Simulation summary

Crystal, Symmetry, Case, Functional, Remark, Result
graphite (C), #194, sheared by +2.25% between the [1-100] and [11-20] axes, rVV10, -, ⟨dNN⟩ 1.416 Å; minimum first-shell coordination distance d_min of C 1.416 Å; longest C–neighbour distance in the first coordination sphere 1.436 Å
ErNi2Al3, P6/mmm, -, DFT-PBE, -, formation energy -0.66 eV per atom
Zn2GeHfO6, #146, -, DFT (LDA), doubtful: it includes the strain energy of another functional's geometry, formation energy -2.36 eV per atom
Ga3PAs2, #186, +0.8% equibiaxial strain in (10-10), DFT-PBEsol, -, average electron effective mass 0.05 m_e
ordered HfS1.5Se0.5, -, ultrathin sheet, HSE06@PBE, -, calculated VBM–CBM gap 1.65 eV
Ti4IrNi3Si4, #6, -, DFT-PBEsol, -, DOS within ~0.4 eV of EF 0.614 states/eV per atom
GeSi3C, #160, -, rev-vdW-DF2, -, DOS within ~0.2 eV of EF 0.070 states/eV per atom
MgCu2PbTe4, I-4, -, DFT-PBE, -, formation energy -0.27 eV per atom
In2GaAl3N6, #8, "+1.6% strain along [010], no Poisson relaxation", PBE0@PBE, -, calculated smallest valence-to-conduction band gap at the same k-point 3.148 eV
ferroelectric LiNbO3, #161, -, DFT-r2SCAN, doubtful: it includes the strain energy of another functional's geometry, energy difference ΔE with respect to the R-3c phase -33.52 meV atom⁻¹
TaWSSe3, #156, -, PBE+D3(BJ), -, volume per atom 19.9 Å3/atom
double perovskite Ba2CaIrO6, -, -, DFT-PBE, -, formation energy -2.18 eV per atom
HfNbSe4, #10, at 4 GPa, PBE+D3(BJ), -, DOS within ~0.2 eV of EF 0.419 states/eV per atom
Na2KS3, #38, +1.5% [100] uniaxial strain, HSE06@PBE, -, calculated VBM–CBM gap 2.17 eV
Ga3NSe3, #189, at 4.5 GPa, PBE+D3(BJ), -, volume per atom 22.2 Å3/atom
La2CuAl, #123, -, DFT-PBE, -, a 3.668 Å; c-axis length 7.731 Å; ρ 5.880 g cm⁻³; ⟨dNN⟩ 3.215 Å; minimum first-shell coordination distance d_min of La 3.194 Å; longest La–neighbour distance in the first coordination sphere 4.002 Å
TaRuRhCo, #47, +1.5% [010] uniaxial strain, DFT-PBEsol, without LO-TO splitting, top zone-centre optical mode 229 cm⁻¹
Ba2SmCu3O7, Pmmm, -, HSEsol, -, calculated VBM–CBM gap 0.00 eV
Hf3NbC4, #166, -, MACE-MPA-0 (machine-learned potential), -, lowest zone-centre optic mode frequency (negative when imaginary) 99.39 cm⁻¹
ordered Hf0.5Zr0.5Si, #26, -, DFT-r2SCAN, -, DOS within ~0.2 eV of EF 0.229 states/eV per atom
CoNi3Si8, #47, "(001) biaxial strain, ε∥ = +1.5%, ε⊥ = 0", DFT-PBEsol, doubtful, DOS within ~0.4 eV of EF 0.216 states/eV per atom
RhNiAl2, #123, -, DFT-PBE, -, ρ 6.909 g cm⁻³; ⟨dNN⟩ 2.563 Å; a 4.210 Å; c-axis length 2.923 Å; average nearest-neighbor distance at the 8-coordinate Ni site 2.563 Å
ordered W0.25Mo0.75SSe, #6, +1% equibiaxial strain in (001), GFN1-xTB (tight binding), doubtful: it relaxed to a cell whose proportions differ from the given one's by over 8%, orientationally averaged effective hole mass (harmonic average) 0.949 m_e; strain energy 2.118 meV atom⁻¹; mean in-plane stress (negative in compression) 1.765 GPa
Sn4ZnTe5, #139, -, PET-OMAD-S (machine-learned potential), -, B0 45 GPa